Relaxed structures from a DFT study of these cases:
- tricarbonyl(trimethylenemethane)ruthenium adsorbed on a full inhibitor layer of pyridine (bound by pyridine → C5H4N* + H*; 2.0 per nm²) on amorphous MoO3 with 4.1 OH per nm² (a model of molybdenum's native oxide)
- the reaction O-H* + Ru(tmm)(CO)3 → O-Ru(CO)3(tmm·H)* (Ru(tmm)(CO)3 = tricarbonyl(trimethylenemethane)ruthenium) at a full inhibitor layer of pyridine (bound by pyridine → C5H4N* + H*; 2.0 per nm²) on amorphous MoO3 with 4.1 OH per nm² (a model of molybdenum's native oxide)
- the reaction Ru(tmm)(CO)3 → Ru(tmm)(CO)2* + CO (Ru(tmm)(CO)3 = tricarbonyl(trimethylenemethane)ruthenium) at a full inhibitor layer of pyridine (bound by pyridine → C5H4N* + H*; 2.0 per nm²) on amorphous MoO3 with 4.1 OH per nm² (a model of molybdenum's native oxide)
- the reaction [C5H5N]* + Ru(tmm)(CO)3 → [C5H5N]Ru(tmm)(CO)2* + CO (Ru(tmm)(CO)3 = tricarbonyl(trimethylenemethane)ruthenium) at a full inhibitor layer of pyridine (bound by pyridine → C5H4N* + H*; 2.0 per nm²) on amorphous MoO3 with 4.1 OH per nm² (a model of molybdenum's native oxide)
- tricarbonyl(trimethylenemethane)ruthenium adsorbed on a full inhibitor layer of pyridine (bound by pyridine → C5H4N* + H*; 2.0 per nm²), less one molecule per cell, on amorphous MoO3 with 4.1 OH per nm² (a model of molybdenum's native oxide)
- the reaction O-H* + Ru(tmm)(CO)3 → O-Ru(CO)3(tmm·H)* (Ru(tmm)(CO)3 = tricarbonyl(trimethylenemethane)ruthenium) at a full inhibitor layer of pyridine (bound by pyridine → C5H4N* + H*; 2.0 per nm²), less one molecule per cell, on amorphous MoO3 with 4.1 OH per nm² (a model of molybdenum's native oxide)
- the reaction Ru(tmm)(CO)3 → Ru(tmm)(CO)2* + CO (Ru(tmm)(CO)3 = tricarbonyl(trimethylenemethane)ruthenium) at a full inhibitor layer of pyridine (bound by pyridine → C5H4N* + H*; 2.0 per nm²), less one molecule per cell, on amorphous MoO3 with 4.1 OH per nm² (a model of molybdenum's native oxide)
- the reaction [C5H5N]* + Ru(tmm)(CO)3 → [C5H5N]Ru(tmm)(CO)2* + CO (Ru(tmm)(CO)3 = tricarbonyl(trimethylenemethane)ruthenium) at a full inhibitor layer of pyridine (bound by pyridine → C5H4N* + H*; 2.0 per nm²), less one molecule per cell, on amorphous MoO3 with 4.1 OH per nm² (a model of molybdenum's native oxide)

They can include metastable forms and reference structures, such as a clean host or a free molecule. Learned potentials proposed many of the starting structures, and made any amorphous part.

A slab (C16H22Mo24N2O77Ru, net moment 2 μB), relaxed in r2SCAN+rVV10 with the first 43 atoms held:
142
Lattice="13 0 0 -6.5 11.2583 0 0 0 30" pbc="T T F"
O -2.151 4.494 6
O -0.95 9.185 7.229
O 8.567 1.091 7.396
Mo -2.117 4.834 7.626
O -1.539 6.527 7.747
O 6.435 5.624 7.984
O 9.152 5.327 8.115
O -0.499 4.087 8.322
O 10.257 3.019 8.43
O 5.813 8.746 8.506
O 2.169 2.164 8.592
O 3.189 4.625 8.637
Mo -1.074 8.255 8.609
O 0.763 7.199 8.722
Mo 8.963 1.84 8.828
O 2.924 8.847 8.979
O 7.749 3.328 9.081
Mo 7.602 5.463 9.164
O -2.623 8.65 9.317
O 4.824 2.537 9.488
Mo 2.947 3.269 9.6
O 0.022 9.267 9.84
O 9.829 0.616 9.915
O -0.38 1.605 9.937
O 7.693 7.056 9.885
Mo 1.635 8.255 9.87
Mo -0.291 3.282 9.985
O -5.095 9.765 10.029
O 7.378 1.193 10.089
Mo 6.277 8.704 10.109
O -2.503 11.09 10.23
Mo 6.331 2.698 10.397
O 1.331 3.843 10.587
O 6.424 4.612 10.554
O -1.199 6.78 10.633
O 5.244 7.024 10.683
O 5.21 9.742 10.908
Mo -3.538 9.984 10.949
O 9.081 5.018 10.977
O -1.529 3.874 11.064
O 2.178 7.141 11.236
O 3.85 4.557 11.278
O 2.118 9.838 11.312
Mo 8.991 0.249 11.648
O 2.908 2.081 11.568
O 9.005 2.478 11.7
Mo 4.946 5.74 11.89
O -2.7 8.595 11.988
O 5.883 2.307 12.065
Mo 9.722 4.013 12.225
Mo -1.448 7.28 12.244
O -4.143 10.904 12.328
O 7.131 8.285 12.425
O 10.313 0.229 12.672
O 0.208 7.822 12.7
O 7.572 0.457 12.889
O -2.003 5.764 12.972
O 6.146 5.158 13.111
O 3.9 6.627 13.103
Mo 1.988 7.051 13.181
Mo 2.717 1.706 13.253
O 11.147 2.86 13.354
O 0.813 2.263 13.525
O 4.404 0.7 13.653
Mo 6.185 1.339 13.724
O 8.828 4.421 13.68
O 1.388 5.565 13.732
O 3.355 3.103 13.991
Mo 7.155 8.351 14.159
H -1.233 5.137 14.437
O -1.707 8.09 14.385
O 2.191 8.127 14.502
Mo -0.71 2.384 14.596
O 6.665 2.827 14.611
O -4.395 9.145 14.784
O 5.726 9.148 14.816
O 12.008 0.723 14.94
Mo 6.87 4.714 14.95
O 7.374 6.697 14.889
O 2.18 0.681 15.009
H -2.169 10.772 14.977
H 3.002 9.424 15.093
O -1.178 4.557 15.224
H 2.354 3.926 15.285
O 6.643 0.199 15.383
O 3.321 10.19 15.635
H 8.774 6.692 15.659
O 5.513 4.914 15.9
O -2.357 10.349 15.856
O 10.621 2.652 16.016
H 3.364 5.88 15.964
Mo -2.318 8.348 15.967
O -3.31 6.651 16.064
O 0.451 2.685 16.238
N 2.009 4.339 16.158
O 8.281 4.434 16.222
Mo 10.139 4.55 16.357
Mo 4.986 10.355 16.492
Mo -4.297 10.938 16.459
C 6.778 0.581 16.597
H 10.514 1.913 16.649
C 2.564 5.491 16.576
O -6.029 10.558 16.744
H 2.022 10.794 16.694
H 5.059 1.854 16.789
C 0.98 3.727 16.794
O -1.043 7.997 16.995
N 7.861 0.092 17.264
C 5.921 1.448 17.301
O -3.74 9.108 17.346
O 11.029 0.434 17.463
O 4.943 9.052 17.625
O 2.627 0.728 17.706
C 2.113 6.088 17.721
H -4.461 8.567 17.692
C 0.564 4.262 18.017
O -2.428 4.713 17.955
H 2.542 7.028 18.028
H -0.228 3.758 18.549
C 1.114 5.447 18.459
C 8.132 0.373 18.556
C 6.19 1.753 18.614
H 2.53 11.18 18.957
H 5.532 2.427 19.147
O 5.6 5.387 19.153
C 5.405 6.518 19.24
C 7.307 1.204 19.263
H -5.418 9.803 19.261
H 0.757 5.895 19.379
Ru 5.107 8.35 19.614
H 5.621 11.15 19.841
C 7.251 9.033 19.948
C 3.294 8.175 20.056
H 7.959 8.244 20.176
H 7.528 1.432 20.295
O 2.22 8.087 20.472
C 5.338 10.386 20.556
C 6.297 9.405 20.939
H 4.554 10.646 21.257
C 5.754 8.295 21.678
H 6.409 7.466 21.92
H 4.968 8.49 22.398
